Simulation summary

Q: What does LAK give for trigonal Hf$_2$Ni$_4$ZnGa [P$\bar{3}$m1] (under uniaxial strain of +1.6% in the [1$\bar{1}$00] direction)?
A: The R at 589 nm is 46.02 %, the RI at 589 nm is 2.555, the 589 nm extinction coefficient is 2.509, the RI at 193 nm is 1.436 and the 193 nm extinction coefficient is 2.223.

Q: What does DFT (PBEsol) give for rhombohedral AgBiSe$_2$ (pressure: 1.5 GPa)?
A: The R at 589 nm is 68.92 %, the RI at 589 nm is 5.995, the 589 nm extinction coefficient is 5.312, the RI at 193 nm is 1.132, the 193 nm extinction coefficient is 1.460 and the onset energy of strong light absorption (abs. coeff. 10/μm) is 1.247 eV.

Task: estimate the DFT (PBEsol) result for orthorhombic AgCu$_2$GaS$_4$ [Pmn2$_1$] (ε = -3% along [001], all other strain components zero).
Answer: R at 589 nm 4.060 %, RI at 589 nm 1.356, 589 nm extinction coefficient 0.321, RI at 193 nm 2.195 and 193 nm extinction coefficient 1.593

Task: estimate the r2SCAN+D3(BJ) result for tetragonal Ta$_8$SeS$_3$ [I4mm] (pressure: 12 GPa) (remark: doubtful: the k-mesh, or the interpolation on it, may be too coarse).
Answer: R at 589 nm 53.99 %, RI at 589 nm 3.150 and 589 nm extinction coefficient 3.188

Q: What does r2SCAN meta-GGA give for tetragonal TaP [I4$_1$md] (+3% equibiaxial strain in (100), other strain components zero)?
A: The R at 589 nm is 46.64 %, the RI at 589 nm is 3.995, the RI at 193 nm is 2.393 and the 193 nm extinction coefficient is 2.547.

Q: What does WC give for monoclinic Sn$_5$SSe$_4$ [C2/m] (pressure: 6 GPa)?
A: The R at 589 nm is 67.49 %, the RI at 589 nm is 4.516, the 589 nm extinction coefficient is 5.015, the RI at 193 nm is 1.086 and the 193 nm extinction coefficient is 1.865.

Task: estimate the r2SCAN meta-GGA result for Bi$_2$Ir$_2$O$_7$ pyrochlore.
Answer: R at 589 nm 10.76 %, RI at 589 nm 1.890, 589 nm extinction coefficient 0.345, RI at 193 nm 1.777 and 193 nm extinction coefficient 1.923

Task: estimate the rev-vdW-DF2 result for hexagonal AlP$_5$N$_5$As [P$\bar{6}$m2].
Answer: R at 589 nm 46.95 %, RI at 589 nm 3.244, 589 nm extinction coefficient 2.539, RI at 193 nm 1.550 and 193 nm extinction coefficient 2.105

Q: What does r2SCAN meta-GGA give for tetragonal Mg$_2$Zr$_2$CoPdIn$_2$ [P$\bar{4}$m2]?
A: The R at 589 nm is 51.51 %, the RI at 589 nm is 3.109, the 589 nm extinction coefficient is 2.960, the RI at 193 nm is 1.525 and the 193 nm extinction coefficient is 2.275.

Task: estimate the r2SCAN meta-GGA result for orthorhombic Ag$_3$GeS$_4$ [Pmn2$_1$] (under uniaxial strain of -2% in the [001] direction).
Answer: R at 589 nm 12.95 %, RI at 589 nm 2.107, 589 nm extinction coefficient 0.167, RI at 193 nm 2.253 and 193 nm extinction coefficient 1.339

Task: estimate the PBE0 result for orthorhombic ZnGaNO [Pca2$_1$] (remark: doubtful).
Answer: R at 589 nm 11.95 % and 589 nm extinction coefficient 0.000

Q: What does DFT (PBEsol) give for orthorhombic MgCd$_2$Zn$_2$O$_5$ [C222$_1$]?
A: The R at 589 nm is 13.80 %, the RI at 589 nm is 2.056, the 589 nm extinction coefficient is 0.448, the RI at 193 nm is 2.000 and the 193 nm extinction coefficient is 0.621.

Q: What does DFT (PBEsol) give for stannite Cu$_2$HgSnSe$_4$ [I$\bar{4}$2m] (under biaxial strain of +2% in the (001) plane)?
A: The R at 589 nm is 29.39 %, the RI at 589 nm is 2.864, the 589 nm extinction coefficient is 1.137, the RI at 193 nm is 1.869 and the 193 nm extinction coefficient is 1.968.

Task: estimate the r2SCAN+rVV10 result for cubic SrPtSn [P2$_1$3].
Answer: R at 589 nm 52.38 %, RI at 589 nm 2.688, 589 nm extinction coefficient 2.996, RI at 193 nm 1.288 and 193 nm extinction coefficient 1.503

Task: estimate the DFT (PBEsol) result for monoclinic NbCo [P2/m].
Answer: R at 589 nm 61.66 %, RI at 589 nm 3.548, 589 nm extinction coefficient 4.041, RI at 193 nm 0.865 and 193 nm extinction coefficient 2.692

Task: estimate the DFT (PBEsol) result for triclinic Cu$_2$HgSnS$_2$Se$_2$ [P1].
Answer: R at 589 nm 33.38 %, RI at 589 nm 3.123, 589 nm extinction coefficient 1.323, RI at 193 nm 1.995 and 193 nm extinction coefficient 1.850

Task: estimate the DFT (PBEsol) result for hexagonal NdRh6Ge4 [P-6m2] (at 16 gigapascals).
Answer: R at 589 nm 53.14 %, RI at 193 nm 1.957 and 193 nm extinction coefficient 1.954

Q: What does r2SCAN meta-GGA give for CrB-type NbB [Cmcm] (+3% biaxial strain in the (010) plane, other dimensions held)?
A: The R at 589 nm is 52.19 %, the RI at 589 nm is 3.126, the 589 nm extinction coefficient is 3.022, the RI at 193 nm is 2.032 and the 193 nm extinction coefficient is 2.303.

Task: estimate the r2SCAN meta-GGA result for tetragonal H$_4$Pb$_2$CuO$_4$Br$_2$ [P4mm].
Answer: R at 589 nm 13.31 %, RI at 589 nm 2.149, 589 nm extinction coefficient 0.006, RI at 193 nm 2.132 and 193 nm extinction coefficient 1.313

Q: What does HSE06+BSE give for orthorhombic BeMg$_2$Te$_3$ [Cmc2$_1$]?
A: The R at 589 nm is 22.32 % and the RI at 589 nm is 2.791.

Q: What does revTPSS give for tetragonal MgHfNbAg [P4mm]?
A: The R at 589 nm is 60.88 %, the RI at 589 nm is 2.498, the 589 nm extinction coefficient is 3.648, the RI at 193 nm is 1.199 and the 193 nm extinction coefficient is 2.051.

Task: estimate the LAK result for PtSbS [P213] (at 6 GPa).
Answer: R at 589 nm 32.65 % and 193 nm extinction coefficient 2.013

Q: What does DFT (PBEsol) give for tetragonal Hf$_2$VIn [P4/mmm] (under biaxial strain of -0.5% in the (001) plane)?
A: The R at 589 nm is 52.26 %, the RI at 589 nm is 4.434, the 589 nm extinction coefficient is 2.760, the RI at 193 nm is 1.114 and the 193 nm extinction coefficient is 1.982.

Q: What does rMS-RPBEl give for Zr2Ta3Cr [R-3m] (+2.4% uniaxial strain along [1-100])?
A: The R at 589 nm is 60.67 %, the RI at 589 nm is 3.861, the 589 nm extinction coefficient is 3.955, the RI at 193 nm is 1.426 and the 193 nm extinction coefficient is 2.664.

Q: What does HSE06 hybrid DFT give for MoBiF6 [R-3]?
A: The R at 589 nm is 6.180 %, the RI at 589 nm is 1.662, the 589 nm extinction coefficient is 0.000, the RI at 193 nm is 1.870 and the 193 nm extinction coefficient is 0.019.

Task: estimate the MS-PBEl result for tetragonal CsCuF$_4$ [P4/mmm].
Answer: R at 589 nm 4.640 %, RI at 589 nm 0.863, 589 nm extinction coefficient 0.386, RI at 193 nm 1.321 and 193 nm extinction coefficient 0.022

Q: What does vdW-DF-cx give for tetragonal V$_3$B$_2$ [P4/mbm]?
A: The R at 589 nm is 53.63 %, the RI at 589 nm is 3.839, the 589 nm extinction coefficient is 3.115, the RI at 193 nm is 1.347 and the 193 nm extinction coefficient is 2.496.

Q: What does r2SCAN meta-GGA give for Pt5Cu [P4/mmm]?
A: The R at 589 nm is 76.80 %, the RI at 589 nm is 2.013, the 589 nm extinction coefficient is 5.062, the RI at 193 nm is 1.381 and the 193 nm extinction coefficient is 1.339.

Q: What does mBEEF give for tetragonal Ba$_4$WSnO$_8$ [P4/mmm]?
A: The R at 589 nm is 6.566 %, the RI at 589 nm is 1.643, the 589 nm extinction coefficient is 0.220, the RI at 193 nm is 2.252 and the 193 nm extinction coefficient is 0.484.

Task: estimate the HSE06 hybrid DFT result for Rb2TeO2F4 [I4/m].
Answer: R at 589 nm 3.501 %, RI at 589 nm 1.460, 589 nm extinction coefficient 0.000 and RI at 193 nm 1.647

Q: What does r2SCAN meta-GGA give for tetragonal TaNbRh$_6$ [P4/mmm] (under biaxial strain of -4.5% in the (001) plane)?
A: The R at 589 nm is 61.86 %, the 589 nm extinction coefficient is 4.044, the RI at 193 nm is 0.872 and the 193 nm extinction coefficient is 2.603.

Q: What does HSE06+BSE give for tetragonal SrTa$_2$O$_6$ [P4/mmm] (under biaxial strain of +2% in the (001) plane)?
A: The R at 589 nm is 16.05 % and the RI at 589 nm is 2.337.